r2SCAN meta-GGA run on Ta2W4C5N (Cm) finished: ρ_calc = 15.12 g/cm^3, average nearest-neighbor distance ⟨dNN⟩ = 2.195 Å, unit-cell parameter a = 5.901 Å, unit-cell parameter b = 5.706 Å, c-axis lattice parameter = 7.783 Å, angle β between the conventional lattice vectors a and c = 100.9 degrees
DFT (PBE) run on HfZr4Ta2N7 (C2/m) finished: ρ_calc = 10.23 g/cm^3, average nearest-neighbor distance ⟨dNN⟩ = 2.240 Å, unit-cell parameter a = 10.62 Å, unit-cell parameter b = 3.207 Å, c-axis lattice parameter = 9.618 Å, angle β between the conventional lattice vectors a and c = 95.74 degrees
r2SCAN meta-GGA run on NaLaHfZrO6 (I-4) finished: ρ_calc = 6.555 g/cm^3, average nearest-neighbor distance ⟨dNN⟩ = 2.163 Å, unit-cell parameter a = 5.678 Å, c-axis lattice parameter = 8.292 Å, average bond length from Hf to its 6 closest atoms = 2.066 Å, average bond length from Zr to its 6 closest atoms = 2.089 Å
DFT-LDA run on magnesium metaphosphate (MgP2O6) (C2/m) finished: ρ_calc = 3.126 g/cm^3, average nearest-neighbor distance ⟨dNN⟩ = 1.581 Å, unit-cell parameter a = 9.516 Å, unit-cell parameter b = 3.482 Å, c-axis lattice parameter = 5.962 Å, angle β between the conventional lattice vectors a and c = 101.4 degrees; vs observed: MgP2O6 (amorphous): density = 2.43 g/cm³ (melt-quenched glass)
PBE+D3(BJ) run on SnGeS4 (I41/a) finished: ρ_calc = 3.716 g/cm^3, average nearest-neighbor distance ⟨dNN⟩ = 2.278 Å, unit-cell parameter a = 5.131 Å, c-axis lattice parameter = 21.70 Å, average bond length from Ge to its 4 closest atoms = 2.247 Å, average bond length from Sn to its 4 closest atoms = 2.432 Å
DFT (PBE) run on NiAg3Al6 (P-3m1) finished: ρ_calc = 5.321 g/cm^3, average nearest-neighbor distance ⟨dNN⟩ = 2.554 Å, unit-cell parameter a = 8.642 Å, c-axis lattice parameter = 5.251 Å, average bond length from Ag to its 11 closest atoms = 2.786 Å, average bond length from Ni to its 11 closest atoms = 2.695 Å
DFT (PBE) run on Sn4Si3GeO16 (Pmm2) finished: ρ_calc = 5.815 g/cm^3, average nearest-neighbor distance ⟨dNN⟩ = 1.850 Å, unit-cell parameter a = 6.494 Å, unit-cell parameter b = 6.514 Å, c-axis lattice parameter = 5.994 Å, average bond length from Ge to its 6 closest atoms = 1.941 Å
DFT (PBEsol) run on Ti3Ni3GeSi2 (P-6) finished: ρ_calc = 6.361 g/cm^3, average nearest-neighbor distance ⟨dNN⟩ = 2.409 Å, unit-cell parameter a = 6.093 Å, c-axis lattice parameter = 3.641 Å, average bond length from Ni to its 12 closest atoms = 2.629 Å